| crystal | space group | system | expt. | theory | remark | result |
|---|---|---|---|---|---|---|
| trigonal CIn<sub>2</sub>NV<sub>4</sub> | No. 164 | Si substituting for C, 1 in 4 | - | DFT (r2SCAN) | - | substitution energy 3.10 eV |
| monoclinic Al<sub>6</sub>AsSb<sub>5</sub> | No. 5 | - | - | DFT-LDA | - | hole mass (harmonic mean over directions) 0.195 m_e |
| hexagonal B<sub>4</sub>HfTa | No. 191 | Sc substituting for Hf, 1 in 4 | - | DFT (PBEsol) | - | density of states within about 0.4 eV of the Fermi level 0.199 states/eV per atom |
| monoclinic BrClZr | No. 11 | two-dimensional crystal, 1 layer | - | DFT-LDA | doubtful | electron effective mass 0.55 electron masses |
| hexagonal MgPbSSe | No. 187 | P substituting for S (next to 6 Mg), 1 in 8 | - | r2SCAN+rVV10 | - | substitution energy 2.89 eV |
| cubic AlMgNbRu(110) surface | No. 216 | 4.4 Å film | - | DFT (r2SCAN) | - | work function 4.14 eV |
| tetragonal AlFeO<sub>6</sub>Sr<sub>2</sub> | No. 123 | neutral missing Al atom, 40-atom cell | - | HISS | doubtful | net spin moment of the cell 9.444 μB |
| AcPtI | - | neutral I-on-Pt antisite in a sheet, 24-atom cell, from the pure elements | - | GAM | doubtful: it includes the strain energy of another functional's geometry | formation energy 1.54 eV |
| beta-TaNO | P21/c | (110) surface, 3.5 Å film | - | DFT (r2SCAN) | - | electron affinity 3.87 eV |
| tetragonal GaSe<sub>2</sub>Tl(100) surface | No. 140 | 4.0 Å film | bulk GaSe2Tl (C2/c): band gap = 1.93 eV (indirect) | GW (G0W0 from PBE) | - | calculated band gap 2.30 eV |
| Li4CuNCl2 | Immm | (100) surface, 9.0 Å film | - | EV93 | - | work function 2.82 eV |
| tetragonal As<sub>2</sub>Zn(001) surface | No. 96 | 9.7 Å film | bulk As2Zn (P21/c): band gap = 0.9 eV (298 K) | HISS | - | calculated band gap 2.00 eV |
| CuZn2Al | I4/mmm | (100) surface, 3.8 Å film | - | DFT (r2SCAN) | - | work function 4.20 eV |
| Co2NiCuAl4 | P4/mmm | - | - | DFT (PBEsol) | - | lattice constant a 5.751 Å; lattice constant c 2.846 Å |
| monoclinic Ge<sub>3</sub>Se<sub>2</sub>Te(010) surface | No. 11 | 10.1 Å film | - | DFT-LDA | - | ionization energy 4.82 eV |
| orthorhombic Cd<sub>2</sub>F<sub>5</sub>K | No. 71 | O substituting for F (3-fold site), 1 in 20 | - | DFT-LDA | - | net spin moment of the cell 1 μB; largest spin moment on one atom 0.783 μB |
| tetragonal AlNi<sub>5</sub>Se<sub>2</sub> | No. 139 | - | - | DFT-LDA | - | density of states within about 0.2 eV of the Fermi level 0.537 states/eV per atom |
| NaLa2RuO6 | P21/c | Ca substituting for Na, 1 in 4 | - | DFT (PBEsol) | not the ground state | substitution energy -2.69 eV |
| trigonal S<sub>4</sub>VW | No. 164 | Sc substituting for vanadium, 1 in 6 | - | HSE06+D3(BJ) | - | substitution energy -0.03 eV |
| rhombohedral Ag<sub>3</sub>BrSe<sub>3</sub>Te | No. 160 | N substituting for Se, 1 in 12 | - | TM | doubtful: it includes the strain energy of another functional's geometry | substitution energy 2.30 eV |
| tetragonal Br<sub>2</sub>Ca<sub>3</sub>ClP | No. 123 | - | - | DFT (PBEsol) | - | bulk modulus 41 GPa |
| cubic AuCu<sub>4</sub>In | No. 216 | Sn substituting for In, 1 in 4 | - | WC | - | density of states within about 0.4 eV of the Fermi level 0.346 states/eV per atom |
| Al<sub>5</sub>Co<sub>2</sub>Ni<sub>2</sub>Pt | - | (101)-cut slab, about 8 Å thick (on the ordered crystal's own axes) | - | hybrid DFT (HSE06) | - | calculated band gap 0.00 eV |
| tetragonal AgTi<sub>2</sub> | No. 139 | Sb substituting for Ti, 1 in 18 | - | DFT (PBEsol) | - | density of states within about 0.4 eV of the Fermi level 0.831 states/eV per atom |